According to HSE06, the (11-20) facet of TaVB$_{4}$ (space group P6/mmm, #191) (9.1 Å film) (remark: doubtful: it includes the strain energy of another functional's geometry) has a surface energy of 2.88 J/m².
According to r2SCAN, an Al dopant on a Mg site ($\mathrm{Al_{Mg}}$) (next to 5 Mg, 8 Rh and 1 Sc) in Mg$_{4}$ScRh$_{5}$ (space group P4/mmm, #123) (1 in 16) has a density of states within about 0.4 eV of the Fermi level of 0.463 states/eV per atom.
According to r2SCAN, VCr$_{4}$Al (space group P4/mmm, #123) (remark: doubtful) has a density of states within about 0.2 eV of the Fermi level of 0.498 states/eV per atom, a spin polarisation near the Fermi level of 18.39 % and a largest spin moment on one atom of 2.209 μB.
According to PBEsol, the (10-10) facet of Zr$_{3}$RhPd$_{2}$Al$_{3}$ (space group P-62m, #189) (6.2 Å film) (remark: doubtful) has a density of states within about 0.2 eV of the Fermi level of 1.140 states/eV per atom.